{"formula": "wurtzite aluminum nitride", "case": "Sc_Al–Ti_Al pair, charge 0, spin 1/2, about Cs symmetry, nucleus: Al with 4 N at 1.88 to 1.91 Å, 2.98 Å from the atom with the most spin, mean of 2 alike", "xc": "PBEsol on HSE06 geometries", "remark": "the sign means little, as η is near 1", "quadrupole coupling eQVzz/h of ²⁷Al [MHz]": 2.86}
{"formula": "COOH adsorbed on Ru(0001) precovered with 1.9 chd per nm²", "case": "1.59 nm² cell, chd: 1,3-cyclohexadiene", "xc": "rev-vdW-DF2", "remark": "this method missed its lab check on clean surfaces; the clean surface's cell may differ in width", "change in adsorption energy from the clean surface (positive if weaker) [eV]": 0.01}
{"formula": "fcc Ir Σ3(112)[1-10] symmetric tilt GB with Zn solute", "case": "solute coverage 1.38 atoms/nm²", "xc": "r2SCAN", "remark": "this method missed its lab check", "segregation energy from its most stable site in bulk Ir (negative if bound) (most stable site) [eV]": -0.16}
{"formula": "amorphous SiO2 terminated with free OH groups at 1.4 per nm²", "case": "etch step (*O)3Si(OH) + HF(g) + HF(g) → (*O)3SiF + HF(g) + H2O(g) (HF replacing OH, with a second HF as the proton's relay), four-coordinate Si site, Si-O = 1.62/1.64/1.64/1.66 Å in the initial state, 1.62 Å bond dissociates, 1.45 nm² periodic cell", "xc": "RPBE//r²SCAN+rVV10", "remark": "not checked against measurements; one patch of a glass that a learned potential made; one site of one small amorphous model; the surface is metastable, as it has a lower form", "co-adsorption energy of both molecules before reaction (negative if bound) [eV]": -0.44}
{"formula": "amorphous In-Ga-Zn oxide (In:Ga:Zn = 1:2:1)", "case": "Ga atom (bonded to 4 O; 2.87 Å from the defect) at an O vacancy (charge +2; the missing O was bonded to 2 Ga and 1 Zn; nearest metals Zn at 2.1 Å, Ga at 2.3 Å, Ga at 2.9 Å, Ga at 3.0 Å and Zn at 3.7 Å)", "xc": "LAK on r²SCAN geometries", "remark": "such values missed their lab check; a learned potential made the glass; the sign means little, as η is near 1", "quadrupole coupling C_Q of ⁷¹Ga [MHz]": 21.0}
{"formula": "YAG (Y3Al5O12)", "sg": "Ia-3d", "case": "Er on Y's site", "xc": "DD-RSH-CAM", "remark": "a further charge may be stable", "only stable charge [e]": 0.00}
{"formula": "bare (100)-oriented TiN surface", "case": "one impact of a neutral 50 eV Ar atom, impinging along the normal, 0.1 Å off the middle of the widest gap between top atoms, lateral distances 1.40 Å and 1.58 Å to two N atoms at the top, 0 K slab", "xc": "r²SCAN molecular dynamics", "remark": "one trajectory, not a mean", "kinetic energy of the atoms that stay (at the run's end, after 475 fs) [eV]": 9.01, "gain in potential energy (at the run's end, after 475 fs) [eV]": 10.05, "energy carried off by the damping that stands for the surrounding solid (at the run's end, after 475 fs) [eV]": 22.12}
{"formula": "aluminum", "sg": "Fm-3m", "case": "stretched along [111] with all other stress components relaxed to a constant 8 GPa hydrostatic pressure, stress and strain in excess of their hydrostatic values", "xc": "RPBE", "remark": "past the first instability in r2SCAN", "true tensile stress (at 17.5% tensile strain) [GPa]": 14.8}
{"formula": "reaction RhO(Cp)* → RhO* + (Cp)* on Rh(100)", "xc": "harmonic transition-state theory on optB88-vdW//rev-vdW-DF2", "remark": "the same calculation in rev-vdW-DF2 missed its lab check on barriers; a bond is so stretched that an adsorbate may be little more than its pieces", "log10 of the forward rate constant in s⁻¹ (200 °C)": 5.8, "log10 of the forward rate constant in s⁻¹ (300 °C)": 7.0, "log10 of the forward rate constant in s⁻¹ (400 °C)": 7.8}
{"formula": "fourth transition state in the aqueous cleavage of the Si-N bond of Si(CH3)(NH2)2-NHSiH3 (a cluster model of SiCN) by two HF", "case": "3 further explicit waters, etchant at 1 mol/L, its parts already together, associative path; at this point: H transfer", "xc": "ωB97M-V/SMD//B3LYP-D4", "Si-N Wiberg bond order (bond to the leaving group)": 0.51, "intrinsic atomic orbital charge on the central Si [e]": 1.74, "intrinsic atomic orbital charge on the leaving N [e]": -1.04}
{"formula": "amorphous ternary oxide containing indium and gallium in a mole ratio of 2 to 1", "case": "O atom (neighbours Ga at 1.88 Å (which has 5 O), Ga at 1.98 Å (6 O), In at 2.18 Å (5 O), In at 2.50 Å (4 O); 2.75 Å from the defect) at an O vacancy (charge 0; the missing O was bonded to 4 In; nearest metals In at 1.6 Å, In at 2.2 Å, In at 2.2 Å, In at 2.6 Å and In at 3.6 Å)", "xc": "LAK with a full core hole on r²SCAN geometries", "remark": "such values missed their lab check; a learned potential made the glass", "shift of the onset of the O K-edge absorption (relative to the same atom without the defect) [eV]": -0.45, "shift of the centroid of the O K-edge absorption (relative to the same atom without the defect) [eV]": -0.29}
{"formula": "Ti(0001) (clean surface)", "case": "ordered monolayer of the carboxylic acid C13H26O2 (R-COOH → RCOO* + ½ H2, R = dodecyl), packing density 5.39 molecules/nm², 2 per supercell", "xc": "BEEF-vdW on rev-vdW-DF2 geometries", "remark": "not checked against measurements; r2SCAN+rVV10's magnetism here may be an artefact", "work function of the uncoated surface [eV]": 4.53}